* SrP2O6 [P21/c]: r²SCAN shifted to the HSE06 gap onset of direct absorption at 1 per μm 8.23 eV, calculated onset above band gap 0.75 eV, onset of direct absorption at 10 per μm 9.20 eV, direct absorption at 589 nm 0.00 per μm, efficiency of an ideal solar cell 0.5 μm thick by direct absorption 0.0 %
* orthorhombic iron phosphate [#61]: r²SCAN+U shifted to the HSE06 gap onset of direct absorption at 1 per μm 4.31 eV, calculated onset above band gap 0.04 eV, onset of direct absorption at 10 per μm 4.40 eV, direct absorption at 589 nm 0.00 per μm, efficiency of an ideal solar cell 0.5 μm thick by direct absorption 0.0 %
* triclinic C14H14N2 [#2]: r²SCAN+rVV10 shifted to the HSE06 gap onset of direct absorption at 1 per μm 3.80 eV, calculated onset above band gap 0.08 eV, onset of direct absorption at 10 per μm 3.95 eV, direct absorption at 589 nm 0.00 per μm, efficiency of an ideal solar cell 0.5 μm thick by direct absorption 0.3 %
* monoclinic SrCaAt4 [#10]: r²SCAN shifted to the HSE06 gap + spin-orbit coupling onset of direct absorption at 1 per μm 3.01 eV, calculated onset above band gap 0.15 eV, onset of direct absorption at 10 per μm 3.84 eV, direct absorption at 589 nm 0.00 per μm, efficiency of an ideal solar cell 0.5 μm thick by direct absorption 4.5 %
* monoclinic C5H12N2O [#15]: r²SCAN+rVV10 shifted to the HSE06 gap onset of direct absorption at 1 per μm 6.27 eV, calculated onset above band gap 0.21 eV, onset of direct absorption at 10 per μm 6.35 eV, direct absorption at 589 nm 0.00 per μm, efficiency of an ideal solar cell 0.5 μm thick by direct absorption 0.0 %
* Pb2CdO2ICl [Cm]: r²SCAN shifted to the HSE06 gap + spin-orbit coupling onset of direct absorption at 1 per μm 2.90 eV, calculated onset above band gap 0.22 eV, onset of direct absorption at 10 per μm 3.68 eV, direct absorption at 589 nm 0.00 per μm, efficiency of an ideal solar cell 0.5 μm thick by direct absorption 5.1 %
* 3R-copper aluminum oxide: r²SCAN shifted to the HSE06 gap onset of direct absorption at 1 per μm 3.98 eV, calculated onset above band gap 0.49 eV, onset of direct absorption at 10 per μm 4.00 eV, direct absorption at 589 nm 0.00 per μm, efficiency of an ideal solar cell 0.5 μm thick by direct absorption 0.0 %
* monoclinic RbNaMgO2 [#15]: r²SCAN shifted to the HSE06 gap onset of direct absorption at 1 per μm 4.39 eV, calculated onset above band gap 0.13 eV, onset of direct absorption at 10 per μm 5.32 eV, direct absorption at 589 nm 0.00 per μm, efficiency of an ideal solar cell 0.5 μm thick by direct absorption 0.0 %
* tetragonal Cs3Ca2At2Br5 [#139]: r²SCAN shifted to the HSE06 gap + spin-orbit coupling onset of direct absorption at 1 per μm 3.99 eV, calculated onset above band gap 0.11 eV, onset of direct absorption at 10 per μm 4.62 eV, direct absorption at 589 nm 0.00 per μm, efficiency of an ideal solar cell 0.5 μm thick by direct absorption 0.1 %
* triclinic C9H9F3N4O4 [#2]: r²SCAN+rVV10 shifted to the HSE06 gap onset of direct absorption at 1 per μm 4.46 eV, calculated onset above band gap 0.12 eV, onset of direct absorption at 10 per μm 4.46 eV, direct absorption at 589 nm 0.00 per μm, efficiency of an ideal solar cell 0.5 μm thick by direct absorption 0.0 %
* monoclinic C8H16Cl2N4O2 [#4]: r²SCAN+rVV10 shifted to the HSE06 gap onset of direct absorption at 1 per μm 5.04 eV, calculated onset above band gap 0.25 eV, onset of direct absorption at 10 per μm 5.72 eV, direct absorption at 589 nm 0.00 per μm, efficiency of an ideal solar cell 0.5 μm thick by direct absorption 0.0 %
* monoclinic ZnMo2O7 [#4]: r²SCAN shifted to the HSE06 gap onset of direct absorption at 1 per μm 4.89 eV, calculated onset above band gap 0.04 eV, onset of direct absorption at 10 per μm 5.11 eV, direct absorption at 589 nm 0.00 per μm, efficiency of an ideal solar cell 0.5 μm thick by direct absorption 0.0 %
* triclinic C10H17N7O2 [#2]: r²SCAN+rVV10 shifted to the HSE06 gap onset of direct absorption at 1 per μm 2.93 eV, calculated onset above band gap 0.02 eV, onset of direct absorption at 10 per μm 2.97 eV, direct absorption at 589 nm 0.00 per μm, efficiency of an ideal solar cell 0.5 μm thick by direct absorption 4.6 %
* ZnBeSe2 [I-42d]: r²SCAN shifted to the HSE06 gap onset of direct absorption at 1 per μm 3.65 eV, calculated onset above band gap 0.04 eV, onset of direct absorption at 10 per μm 4.44 eV, direct absorption at 589 nm 0.00 per μm, efficiency of an ideal solar cell 0.5 μm thick by direct absorption 0.7 %
* triclinic C9H16N3O5P [#2]: r²SCAN+rVV10 shifted to the HSE06 gap onset of direct absorption at 1 per μm 4.38 eV, calculated onset above band gap 0.05 eV, onset of direct absorption at 10 per μm 4.88 eV, direct absorption at 589 nm 0.00 per μm, efficiency of an ideal solar cell 0.5 μm thick by direct absorption 0.0 %
* KNaHgS2 [Cmme]: r²SCAN+rVV10 shifted to the HSE06 gap onset of direct absorption at 1 per μm 3.58 eV, calculated onset above band gap 0.48 eV, onset of direct absorption at 10 per μm 3.92 eV, direct absorption at 589 nm 0.00 per μm, efficiency of an ideal solar cell 0.5 μm thick by direct absorption 1.1 %
* triclinic C13H17ClN2O [#2]: r²SCAN+rVV10 shifted to the HSE06 gap onset of direct absorption at 1 per μm 4.87 eV, calculated onset above band gap 0.01 eV, onset of direct absorption at 10 per μm 4.96 eV, direct absorption at 589 nm 0.00 per μm, efficiency of an ideal solar cell 0.5 μm thick by direct absorption 0.0 %
* triclinic KScGe2Cl8 [#2]: r²SCAN+rVV10 shifted to the HSE06 gap onset of direct absorption at 1 per μm 4.37 eV, calculated onset above band gap 0.16 eV, onset of direct absorption at 10 per μm 4.45 eV, direct absorption at 589 nm 0.00 per μm, efficiency of an ideal solar cell 0.5 μm thick by direct absorption 0.0 %
* monoclinic RbKMn2Br6 [#15]: r²SCAN+U+rVV10 shifted to the HSE06 gap onset of direct absorption at 1 per μm 4.93 eV, calculated onset above band gap 0.05 eV, onset of direct absorption at 10 per μm 5.30 eV, direct absorption at 589 nm 0.00 per μm, efficiency of an ideal solar cell 0.5 μm thick by direct absorption 0.0 %
* tetragonal NaPuWO4(SO4) [#82]: r²SCAN shifted to the HSE06 gap onset of direct absorption at 1 per μm 3.28 eV, calculated onset above band gap 0.13 eV, onset of direct absorption at 10 per μm 5.69 eV, direct absorption at 589 nm 0.00 per μm, efficiency of an ideal solar cell 0.5 μm thick by direct absorption 1.5 %
* trigonal PbInCrF6 [#163]: r²SCAN+U shifted to the HSE06 gap onset of direct absorption at 1 per μm 3.15 eV, calculated onset above band gap 0.03 eV, onset of direct absorption at 10 per μm 3.50 eV, direct absorption at 589 nm 0.00 per μm, efficiency of an ideal solar cell 0.5 μm thick by direct absorption 3.0 %
* YNiF6 [P-1]: r²SCAN+U shifted to the HSE06 gap onset of direct absorption at 1 per μm 3.17 eV, calculated onset above band gap 0.17 eV, onset of direct absorption at 10 per μm 4.45 eV, direct absorption at 589 nm 0.00 per μm, efficiency of an ideal solar cell 0.5 μm thick by direct absorption 2.0 %
* rhombohedral barium selenide [#160]: r²SCAN+rVV10 shifted to the HSE06 gap onset of direct absorption at 1 per μm 3.23 eV, calculated onset above band gap 0.36 eV, onset of direct absorption at 10 per μm 3.47 eV, direct absorption at 589 nm 0.00 per μm, efficiency of an ideal solar cell 0.5 μm thick by direct absorption 2.3 %
* Sr2GeO4 [Pnma]: r²SCAN shifted to the HSE06 gap onset of direct absorption at 1 per μm 5.62 eV, calculated onset above band gap 0.07 eV, onset of direct absorption at 10 per μm 6.44 eV, direct absorption at 589 nm 0.00 per μm, efficiency of an ideal solar cell 0.5 μm thick by direct absorption 0.0 %